Simulation summary

[r2SCAN molecular dynamics] GaN (P63mc), lattice N atom given an initial recoil energy, wurtzite structure, bonded to 4 Ga, 192-atom cell at 0 K, kicked along [-1 0.57 0.43 0.55], 33° from pointing at a bonded neighbour, on a line that passes 1.1 Å from the Ga atom 1.6 Å ahead (remark: not checked against measurements; from the kinematics of one head-on collision with a free atom): minimum incident H ion energy to transfer the threshold displacement energy (any surviving defect) = 65.5 eV, minimum incident He ion energy to transfer the threshold displacement energy (any surviving defect) = 23.7 eV, minimum incident B ion energy to transfer the threshold displacement energy (any surviving defect) = 16.7 eV, minimum incident F ion energy to transfer the threshold displacement energy (any surviving defect) = 16.8 eV, minimum incident Ar ion energy to transfer the threshold displacement energy (any surviving defect) = 21.3 eV, minimum incident As ion energy to transfer the threshold displacement energy (any surviving defect) = 30.9 eV
[r2SCAN molecular dynamics] AlSb (F-43m), lattice Al atom given an initial recoil energy, bonded to 4 Sb, 144-atom cell at 0 K, kicked about 3° off [110], 38° from pointing at a bonded neighbour, on a line that passes 0.2 Å from the Al atom 4.4 Å ahead (remark: not checked against measurements; the damage lies in a narrow window, as a stronger kick left none; from the kinematics of one head-on collision with a free atom): minimum incident H ion energy to transfer the threshold displacement energy (any surviving defect) = 82.1 eV, minimum incident He ion energy to transfer the threshold displacement energy (any surviving defect) = 25.3 eV, minimum incident B ion energy to transfer the threshold displacement energy (any surviving defect) = 14.0 eV, minimum incident F ion energy to transfer the threshold displacement energy (any surviving defect) = 11.8 eV, minimum incident Ar ion energy to transfer the threshold displacement energy (any surviving defect) = 11.8 eV, minimum incident As ion energy to transfer the threshold displacement energy (any surviving defect) = 14.6 eV
[r2SCAN molecular dynamics] AlF3, lattice Al atom given an initial recoil energy, α-AlF3 structure, bonded to 6 F, 176-atom cell at 0 K, kicked about 3° off [10-10], 40° from pointing at a bonded neighbour, on a line that passes 1.1 Å from the F atom 1.4 Å ahead (remark: not checked against measurements; a lower window of damage may have been missed; from the kinematics of one head-on collision with a free atom): minimum incident H ion energy to transfer the threshold displacement energy (any surviving defect) = 558 eV, minimum incident He ion energy to transfer the threshold displacement energy (any surviving defect) = 172 eV, minimum incident B ion energy to transfer the threshold displacement energy (any surviving defect) = 94.9 eV, minimum incident F ion energy to transfer the threshold displacement energy (any surviving defect) = 79.9 eV, minimum incident Ar ion energy to transfer the threshold displacement energy (any surviving defect) = 80.5 eV, minimum incident As ion energy to transfer the threshold displacement energy (any surviving defect) = 99.5 eV
[r2SCAN molecular dynamics] Si2N2O, lattice O atom given an initial recoil energy, sinoite structure, axes c < b < a, bonded to 2 Si, 200-atom cell at 0 K, kicked about 3° off [100], 18° from pointing at a bonded neighbour, on a line that passes 0.5 Å from the Si atom 1.6 Å ahead (remark: this method missed its lab check in oxides; from the kinematics of one head-on collision with a free atom): minimum incident H ion energy to transfer the threshold displacement energy (any surviving defect) = 153 eV, minimum incident He ion energy to transfer the threshold displacement energy (any surviving defect) = 53.4 eV, minimum incident B ion energy to transfer the threshold displacement energy (any surviving defect) = 35.5 eV, minimum incident F ion energy to transfer the threshold displacement energy (any surviving defect) = 34.5 eV, minimum incident Ar ion energy to transfer the threshold displacement energy (any surviving defect) = 41.9 eV, minimum incident As ion energy to transfer the threshold displacement energy (any surviving defect) = 59.0 eV